| Compound | Space group | Method | Remark | Mixing energy relative to Y3AuZn2Al3 and Y3AuZn2Ga3 in the P-62m structure [meV atom⁻¹] |
|---|---|---|---|---|
| Y3AuZn2AlGa2 | Amm2 | DFT (LDA) | doubtful: it includes the strain energy of another functional's geometry | -3.372 |